Calculated properties

Crystal; Symmetry; Functional; Result
AgZn2AlO4 (silver zinc aluminum oxide); I-42m, no. 121; r²SCAN; volume 12 Å³/atom
Sn3HfS6Te2; P3m1, no. 156; rVV10; bulk modulus 35 GPa